Calculated properties

1. amorphous indium-gallium oxide (3:1 In:Ga), Ga atom (bonded to 4 O; 3.54 Å from the defect) at an O vacancy (charge 0; the missing O was bonded to 3 In and 1 Ga; nearest metals In at 1.9 Å, In at 2.2 Å, In at 2.5 Å, Ga at 3.1 Å and Ga at 3.5 Å): r2SCAN meta-GGA (remark: not checked against measurements; a learned potential made the glass; it may ionize in a larger cell; includes a lasting rearrangement of the glass; with the core hole its sign may differ) initial-state chemical shift of the Ga 1s binding energy from its mean in the defect-free film -0.28 eV, initial-state chemical shift of the Ga 1s XPS binding energy from the same atom's defect-free value -0.03 eV